According to r2SCANh, LaSc7In24S48 [R3] has a formation energy per atom of -1.1 eV atom⁻¹.
According to r2SCAN, Sc3CuGa2 [Cmcm] has a formation energy per atom of -0.5 eV atom⁻¹.
According to r2SCAN, ordered Ba1.5Sr0.5MgSi2O7 [Cm] has a formation energy per atom of -3.2 eV atom⁻¹.
According to r2SCAN+rVV10, (NO2)AsF6 [C2/m] has a formation energy per atom of -1.7 eV atom⁻¹.
At the r2SCAN level, Cs2PtC2H [Imm2] shows a formation energy per atom of -0.1 eV atom⁻¹.
According to r2SCAN+U, SrLaNiTaO6 [Cm] has a formation energy per atom of -3.1 eV atom⁻¹.
At the r2SCAN+rVV10 level, BeTe [P4/nmm] shows a formation energy per atom of -0.3 eV atom⁻¹.
At the r2SCAN level, Fe5Ga3Ge2 [P21] shows a formation energy per atom of 0.0 eV atom⁻¹.